Computed values

crystal  system  method  remark  lg of the substrate-to-substrate uptake rate ratio, W(110) divided by HfO2, T = 150 °C  lg of the substrate-to-substrate uptake rate ratio, W(110) divided by HfO2, T = 250 °C
bare W(110) as against amorphous HfO2 with 6.7 × 10¹⁴ OH/cm²  initial uptake of tetrakis(dimethylamido)hafnium after the inhibitor chlorotrimethylsilane (100 Pa; a layer with a one-molecule gap in each cell wherever it stays), precursor gas at 10 Pa  transition-state theory on optB88-vdW//r²SCAN+rVV10 (no better than guessing on published processes)  r2SCAN+rVV10 missed its lab check on sticking probabilities; first steps on ideal surfaces, not a film's selectivity; one patch of a glass that a learned potential made; this approach missed its lab check on selectivity; uptake on HfO2 is rough; uptake on W(110) may be too high  0.0  0.1